When the wet-etch step in which H2SO4 in water breaks the Ga-As bond of the GaAs cluster model Ga(OH)2(H2O)-AsH2 (with 3 extra explicit solvent waters and 1 molar etchant (already assembled), an alternative to the lowest-lying pathway found, new ligand first attaches to the metal center) is calculated with PBE0-D3(BJ)/SMD//B3LYP-D4 (remark: this method missed its lab check; the vibrations don't confirm a saddle; the metal has fewer neighbors than in many solids, so may react far more easily than its film; the metal may hold too few waters; ωB97M-V's barriers on metals are below measured ones), the effective activation Gibbs energy at 25 °C (maximum rise above the lowest preceding minimum, reactants included) is 71.2 kJ/mol.
We ran r²SCAN-D4/SMD//B3LYP-D4 on the aqueous cleavage of the Si-O bond of Si(OSiH3)2F-OSiH3 (a cluster model of SiO2) by H2F3⁻ (3 further explicit waters, etchant at 1 mol/L, associative path) (remark: this method missed its lab check) and found that its effective activation Gibbs energy at 25 °C (maximum rise above the lowest preceding minimum, reactants included) is 44.8 kJ/mol and its common logarithm of the transition-state theory (TST) rate per bond per second in 1 molar etchant at 25 °C is 4.9.